Zr₂HfN₃ [Immm, No. 71], (001)-oriented surface, t_film = 14.4 Å by DFT-PBEsol => near-Fermi-level density of states (DOS, window half-width ≈ 0.2 eV) 0.380 states/eV per atom
defect chalcopyrite Al₂CdTe₄, point defect Hg_Cd, 1-in-5 replacement by DFT-HSE06 => calculated largest energy gap near the Fermi level 2.397 eV, calculated energy of the lowest unoccupied state relative to the highest occupied state 2.397 eV
VHfO₄ [Cmmm, No. 65], (100)-oriented surface, t_film = 9.8 Å by DFT-PBEsol => near-Fermi-level density of states (DOS, window half-width ≈ 0.2 eV) 0.288 states/eV per atom, spin polarization near E_F 100 %, largest single-site spin moment (m_max) 1.183 μB
Pt₂GeSi [Pmc2₁, No. 26] by DFT-PBE (remark: without LO-TO splitting) => highest phonon wavenumber at q = 0 (without LO–TO splitting) 371 1/cm
CoFe [P-6m2, No. 187], (11-20)-oriented surface, t_film = 7.3 Å by DFT-PBE (remark: doubtful) => calculated band gap 0.00 eV; vs experiment: bulk CoFe (phase not stated): band gap 0 eV (metallic, no gap)
AlGaAs₂ [Pmn2₁, No. 31], (100)-oriented surface, t_film = 6.1 Å by DFT-PBE => ⟨d_NN⟩ 2.466 Å, distance between the top and bottom atomic planes of the slab 4.509 Å, min. internuclear distance 2.440 Å
SnCs₂I₆ double perovskite, (111)-oriented surface, t_film = 13.9 Å by DFT-PBE => EA 5.23 eV
CdZn₂MgO₄ [Pm, No. 6] by DFT-PBEsol => direction-averaged hole mass m_h (harmonic mean) 0.525 m_0, shear modulus (VRH average) 32.93 GPa, Hill-averaged Young's modulus 90.89 GPa, highest Γ-point phonon frequency of the simulation cell 556.0 1/cm, alloy formation enthalpy from the Pm parent compounds MgZn₃O₄ and MgCd₃O₄ 18.32 meV/atom, Poisson's ratio (Voigt–Reuss–Hill average) 0.380